low-density a-InGaZnO4 model with ρ = 5.53 g·cm⁻³, In atom (with a share of the trapped electrons; neighbours O at 2.05, 2.14 and 2.18 Å; nearest metal In at 2.93 Å; 2.65 Å from the defect) at an O vacancy holding one H (charge -1; as H on metal; the missing O was bonded to 3 In and 1 Ga; nearest metals Ga at 2.0 Å, In at 2.2 Å, In at 2.3 Å, In at 2.7 Å and In at 3.0 Å) by r²SCAN ΔSCF (remark: not checked against measurements; a learned potential made the glass; metals trap two of the electrons, and in HSE06 such forms are almost never as stable as charge +1; without the cell's charged background, about 0.2 eV higher per unit of positive charge) => In 3d chemical shift in binding energy, referenced to the average of all In sites in the defect-free film -0.22 eV
amorphous In2O3, In atom (with a share of the trapped electrons; neighbours O at 2.05, 2.20, 2.30 and 2.50 Å; nearest metal In at 2.90 Å; 3.86 Å from the defect) at interstitial H (charge -1; as a hydroxyl; nearest metals In at 2.7 Å, In at 2.9 Å, In at 2.9 Å, In at 3.0 Å and In at 3.2 Å) by HSE06 ΔSCF on r²SCAN geometries (remark: not checked against measurements; a learned potential made the glass; the structure isn't a minimum in HSE06; it may ionize in a larger cell; metals trap two of the electrons, and in HSE06 such forms are almost never as stable as charge +1; includes a lasting rearrangement of the glass; without the cell's charged background, about 0.2 eV higher per unit of positive charge) => In 3d chemical shift in binding energy, referenced to the average of all In sites in the defect-free film -0.45 eV
a-In-Ga-O (cation ratio In:Ga = 3:1), In atom (neighbours O at 2.07, 2.14, 2.23, 2.25 and 2.30 Å; H at 1.77 Å; nearest metal In at 3.00 Å; 1.77 Å from the defect) at interstitial H (charge -1; as H on metal; nearest metals In at 1.8 Å, In at 2.2 Å, In at 2.5 Å, In at 3.0 Å and In at 3.1 Å) by LAK ΔSCF on r²SCAN geometries (remark: not checked against measurements; a learned potential made the glass; usually not the lowest form at this charge; without the cell's charged background, about 0.2 eV higher per unit of positive charge) => In 3d chemical shift in binding energy, referenced to the average of all In sites in the defect-free film -0.55 eV
amorphous In-Ga-Zn-O (In:Ga:Zn = 3:1:1), In atom (with a share of the trapped electrons; neighbours O at 2.11, 2.24, 2.27 and 2.31 Å; nearest metal In at 2.85 Å; 1.9 Å from the defect) at an O vacancy (charge 0; the missing O was bonded to 4 In; nearest metals In at 1.9 Å, In at 2.0 Å, In at 2.6 Å, In at 2.6 Å and In at 3.6 Å) by r²SCAN ΔSCF (remark: not checked against measurements; a learned potential made the glass) => In 3d chemical shift in binding energy, referenced to the average of all In sites in the defect-free film -0.05 eV